Simulation summary

According to DFT (r2SCAN), tetragonal LaMgAgGe2 in I-4m2 has an imaginary part of the interband dielectric function at 3 eV of 15 and an imaginary part of the interband dielectric function at 5 eV of 8.4. According to DFT (r2SCAN), orthorhombic Mg7Ag2Au2 in Imm2 has an imaginary part of the interband dielectric function at 0.5 eV of 138, an imaginary part of the interband dielectric function at 0.75 eV of 75, an imaginary part of the interband dielectric function at 1 eV of 41, an imaginary part of the interband dielectric function at 1.25 eV of 25, an imaginary part of the interband dielectric function at 1.5 eV of 19 and an imaginary part of the interband dielectric function at 2 eV of 15. According to DFT (r2SCAN), monoclinic AgPd2AuO4 in P2/m has an imaginary part of the interband dielectric function at 3 eV of 7.8 and an imaginary part of the interband dielectric function at 5 eV of 6.7. According to DFT (r2SCAN), rhombohedral Zr6CON2 in R3 has an imaginary part of the interband dielectric function at 0.5 eV of 64, an imaginary part of the interband dielectric function at 0.75 eV of 39, an imaginary part of the interband dielectric function at 1 eV of 30, an imaginary part of the interband dielectric function at 1.25 eV of 23, an imaginary part of the interband dielectric function at 1.5 eV of 17 and an imaginary part of the interband dielectric function at 2 eV of 13. At the DFT (r2SCAN) level, orthorhombic Sr3Ni4P4 in Immm shows an imaginary part of the interband dielectric function at 3 eV of 6.3 and an imaginary part of the interband dielectric function at 5 eV of 6.4. According to DFT (r2SCAN), trigonal HfZrS in P3m1 has an imaginary part of the interband dielectric function at 0.5 eV of 32, an imaginary part of the interband dielectric function at 0.75 eV of 30, an imaginary part of the interband dielectric function at 1 eV of 29, an imaginary part of the interband dielectric function at 1.25 eV of 25, an imaginary part of the interband dielectric function at 1.5 eV of 23 and an imaginary part of the interband dielectric function at 2 eV of 17. At the DFT (r2SCAN) level, cubic VCrMn2 in Fm-3m shows an imaginary part of the interband dielectric function at 0.5 eV of 10, an imaginary part of the interband dielectric function at 0.75 eV of 5.7, an imaginary part of the interband dielectric function at 1 eV of 4.9, an imaginary part of the interband dielectric function at 1.25 eV of 7.4, an imaginary part of the interband dielectric function at 1.5 eV of 15 and an imaginary part of the interband dielectric function at 2 eV of 22. According to DFT (r2SCAN), monoclinic InSn2 in C2/m has an imaginary part of the interband dielectric function at 3 eV of 6.7 and an imaginary part of the interband dielectric function at 5 eV of 1.2.